Computed values

monoclinic ZrO2 (space group P21/c), Ag on Zr's site, net spin 1 μB at charge 0 and 0 μB at charge -1 by HISS (remark: one charge is never the lowest (negative U); the same atoms are lower as another defect; such values missed their lab check) → vertical transition energy for radiative electron capture, initial charge state 0 2.92 eV, Franck-Condon photoionization energy for electron release from charge -1 5.97 eV
α-quartz SiO₂, technetium dopant on a silicon site (Tc_Si), M_tot = 3 μ_B at q = -2, M_tot = 4 μ_B at q = -3, metastable state at q = -2 by DD-r2SCAN (remark: an unsure charge correction; such values missed their lab check) → vertical transition energy for radiative electron capture, initial charge state -2 0.24 eV, Franck-Condon photoionization energy for electron release from charge -3 3.35 eV, Eem^vert (h⁺ capture, initial q = -3) 7.23 eV, vertical photoionisation energy for hole release from charge state -2 10.34 eV
4H-SiC (space group P6₃mc, #186), silicon vacancy defect neighboring oxygen in an interstitial position (Vac_Si–Oᵢ), Si(h) site, total magnetization 1 μ_B (q = +1) and 0 μ_B (q = 0) by DD-r2SCAN (remark: the same atoms are lower as another defect; the spin is unsure; may be a broken-symmetry spin state; such values missed their lab check) → vertical transition energy for radiative electron capture, initial charge state +1 1.63 eV, Franck-Condon photoionization energy for electron release from charge 0 3.26 eV, Eem^vert (h⁺ capture, initial q = 0) 0.24 eV, vertical photoionisation energy for hole release from charge state +1 1.87 eV
monoclinic HfO2 (space group P21/c), Ti on Hf's site next to interstitial N, net spin 0 μB at charge +1 and 1 μB at charge 0, in a metastable form at charge +1 by hybrid DFT (HSE06) (remark: one charge is never the lowest (negative U); such energies were too low in their lab check) → vertical transition energy for radiative electron capture, initial charge state +1 2.67 eV, Franck-Condon photoionization energy for electron release from charge 0 5.22 eV
diamond cubic Si (space group Fd3̄m, #227), arsenic on a lattice site neighboring chlorine in an interstitial position (As_Si–Clᵢ), M_tot = 1 μ_B at q = +1, M_tot = 0 μ_B at q = 0, metastable state at q = 0 by DD-r2SCAN (remark: one charge is never the lowest (negative U); such values missed their lab check) → vertical transition energy for radiative electron capture, initial charge state +1 0.15 eV, Franck-Condon photoionization energy for electron release from charge 0 0.65 eV, Eem^vert (h⁺ capture, initial q = 0) 0.50 eV, vertical photoionisation energy for hole release from charge state +1 1.00 eV
zircon-type HfSiO₄, manganese dopant on a hafnium site (Mn_Hf), total spin moment of 3 μB in the 0 charge state and 4 μB in the -1 charge state by hybrid DFT (HSE06) (remark: such energies were too low in their lab check) → vertical transition energy for radiative electron capture, initial charge state 0 4.55 eV, Franck-Condon photoionization energy for electron release from charge -1 7.15 eV, Eem^vert (h⁺ capture, initial q = -1) 0.09 eV, vertical photoionisation energy for hole release from charge state 0 2.69 eV
theta-Al₂O₃, hafnium dopant on an aluminum site (Hf_Al), Al site surrounded by 6 O atoms averaging 1.93 Å away, m_tot(q = +1) = 0 μB, m_tot(q = 0) = 1 μB by HISS (remark: such values missed their lab check) → vertical transition energy for radiative electron capture, initial charge state +1 0.06 eV, Franck-Condon photoionization energy for electron release from charge 0 3.02 eV, Eem^vert (h⁺ capture, initial q = 0) 4.81 eV, vertical photoionisation energy for hole release from charge state +1 7.78 eV
ZrHfO₄ (space group Pc, #7), silicon dopant on a hafnium site neighboring an oxygen vacancy defect (Si_Hf–Vac_O), at an O site coordinated by 2 Hf and 1 Zr (mean distance 2.11 Å), magnetic moment 0 μB in charge state +2 and 1 μB in charge state +1 by hybrid DFT (HSE06) (remark: one charge is never the lowest (negative U); such energies were too low in their lab check) → vertical transition energy for radiative electron capture, initial charge state +2 0.24 eV, Franck-Condon photoionization energy for electron release from charge +1 2.66 eV
cubic BAs, titanium dopant on a boron site (Ti_B), M_tot = 0 μ_B at q = +1, M_tot = 1 μ_B at q = 0, metastable state at q = 0 by HISS (remark: it has rearranged away from the named sites; such values missed their lab check) → vertical transition energy for radiative electron capture, initial charge state +1 1.29 eV, Franck-Condon photoionization energy for electron release from charge 0 1.55 eV, Eem^vert (h⁺ capture, initial q = 0) 0.60 eV, vertical photoionisation energy for hole release from charge state +1 0.86 eV
zinc-blende GaSb, copper dopant on a gallium site (Cu_Ga), total spin moment of 1 μB in the -1 charge state and 0 μB in the -2 charge state by HISS (remark: depends on the cell's size; such values missed their lab check) → vertical transition energy for radiative electron capture, initial charge state -1 0.76 eV, Franck-Condon photoionization energy for electron release from charge -2 0.86 eV, Eem^vert (h⁺ capture, initial q = -2) 0.22 eV, vertical photoionisation energy for hole release from charge state -1 0.31 eV
wurtzite ZnO (space group P6₃mc, #186), indium dopant on a zinc site neighboring a zinc vacancy defect (In_Zn–Vac_Zn), total spin moment of 2 μB in the +1 charge state and 1 μB in the 0 charge state by DD-r2SCAN (remark: such values missed their lab check) → vertical transition energy for radiative electron capture, initial charge state +1 1.42 eV, Franck-Condon photoionization energy for electron release from charge 0 3.19 eV, Eem^vert (h⁺ capture, initial q = 0) 0.16 eV, vertical photoionisation energy for hole release from charge state +1 1.92 eV
beta-Si₃N₄, silicon-on-nitrogen antisite neighboring hydrogen in an interstitial position (Si_N–Hᵢ), 3-fold Si-coordinated N site, mean distance 1.74 Å, total magnetic moment 0 μB for q = +2 and 1 μB for q = +1, metastable configuration for q = +2 by hybrid DFT (HSE06) (remark: one charge is never the lowest (negative U); the pair isn't bound at some charges; such energies were too low in their lab check) → vertical transition energy for radiative electron capture, initial charge state +2 2.56 eV, Franck-Condon photoionization energy for electron release from charge +1 5.67 eV, Eem^vert (h⁺ capture, initial q = +1) 0.10 eV, vertical photoionisation energy for hole release from charge state +2 3.21 eV
cubic MgO (space group Fm3̄m, #225), magnesium vacancy defect (Vac_Mg), total spin moment of 2 μB in the 0 charge state and 1 μB in the -1 charge state by DFT (r2SCAN) (remark: less sure for a partly filled level; such energies were too low in their lab check) → vertical transition energy for radiative electron capture, initial charge state 0 4.89 eV, vertical photoionisation energy for hole release from charge state 0 0.80 eV
bixbyite In₂O₃ (space group Ia3̄, #206), rhodium dopant on an indium site (Rh_In), In site surrounded by 6 O atoms averaging 2.18 Å away, m_tot(q = +1) = 1 μB, m_tot(q = 0) = 0 μB by HISS (remark: the host also self-traps holes; such values missed their lab check) → Eem^vert (h⁺ capture, initial q = 0) 0.92 eV, vertical photoionisation energy for hole release from charge state +1 2.46 eV
diamond-cubic Ge (space group Fd-3m), C on Ge's site next to S on Ge's site, net spin 1 μB at charge +1 and 0 μB at charge 0 by HISS (remark: such values missed their lab check) → vertical transition energy for radiative electron capture, initial charge state +1 0.41 eV, Franck-Condon photoionization energy for electron release from charge 0 0.72 eV, Eem^vert (h⁺ capture, initial q = 0) 0.35 eV, vertical photoionisation energy for hole release from charge state +1 0.65 eV
2H-AlN, strontium dopant on an aluminum site (Sr_Al), total spin moment of 2 μB in the +1 charge state and 1 μB in the 0 charge state by HISS (remark: such values missed their lab check) → vertical transition energy for radiative electron capture, initial charge state +1 4.51 eV, Franck-Condon photoionization energy for electron release from charge 0 6.33 eV, Eem^vert (h⁺ capture, initial q = 0) 0.28 eV, vertical photoionisation energy for hole release from charge state +1 2.11 eV
rutile TiO2 (space group P42/mnm), Mg on Ti's site, net spin 1 μB at charge -1 and 0 μB at charge -2 by HISS (remark: one charge is never the lowest (negative U); depends on the cell's size; such values missed their lab check) → vertical transition energy for radiative electron capture, initial charge state -1 1.58 eV
BN (space group F-43m), Ni on B's site, net spin 2 μB at charge -1 and 1 μB at charge -2 by hybrid DFT (HSE06) (remark: such energies were too low in their lab check) → vertical transition energy for radiative electron capture, initial charge state -1 0.24 eV, Franck-Condon photoionization energy for electron release from charge -2 1.12 eV, Eem^vert (h⁺ capture, initial q = -2) 4.66 eV, vertical photoionisation energy for hole release from charge state -1 5.55 eV
monoclinic ZnGaInO₄ (space group P2/m, #10), gallium-on-zinc antisite neighboring a zinc vacancy defect (Ga_Zn–Vac_Zn), ordered cations, spin moment of 1 μB in the 0 charge state and 0 μB in the -1 charge state by HISS (remark: one charge is never the lowest (negative U); such values missed their lab check) → vertical transition energy for radiative electron capture, initial charge state 0 1.33 eV, Franck-Condon photoionization energy for electron release from charge -1 3.84 eV, Eem^vert (h⁺ capture, initial q = -1) 0.20 eV, vertical photoionisation energy for hole release from charge state 0 2.71 eV
sinoite (Si₂N₂O), manganese dopant on a silicon site (Mn_Si), total spin moment of 4 μB in the -1 charge state and 5 μB in the -2 charge state by HISS (remark: such values missed their lab check) → vertical transition energy for radiative electron capture, initial charge state -1 2.18 eV, Franck-Condon photoionization energy for electron release from charge -2 4.47 eV, Eem^vert (h⁺ capture, initial q = -2) 2.96 eV, vertical photoionisation energy for hole release from charge state -1 5.25 eV